1. hafnium tantalum carbide (Hf$_4$TaC$_5$) in I4/mmm, tetragonal: MACE-MPA-0 (machine-learned potential) formation energy per atom -0.97 eV/atom
2. calcium cadmium germanide (Ca$_2$CdGe) in Fmmm, orthorhombic: MS2 (remark: doubtful: it includes the strain energy of another functional's geometry) formation energy per atom -0.43 eV/atom
3. HfNi2Si2 in I4/mmm: r2SCAN+rVV10 formation energy per atom -0.79 eV/atom
4. indium silver selenide (In$_3$Ag$_5$Se$_4$) in Cm, monoclinic: revPBE (remark: doubtful: it includes the strain energy of another functional's geometry) formation energy per atom -0.03 eV/atom
5. titanium vanadium carbide (Ti$_3$V$_5$C$_4$) in P3m1, trigonal: PBE formation energy per atom -0.45 eV/atom
6. magnesium tin oxide (Mg$_3$Sn$_2$O$_5$) in Immm, orthorhombic: MACE-MPA-0 (machine-learned potential) formation energy per atom -2.16 eV/atom
7. rubidium nickel antimonide (Rb$_3$NiSb$_4$) in Cmcm, orthorhombic: PBE formation energy per atom -0.18 eV/atom
8. zinc tin oxide (ZnSnO$_2$) in P4mm, tetragonal: vdW-DF-cx formation energy per atom -1.33 eV/atom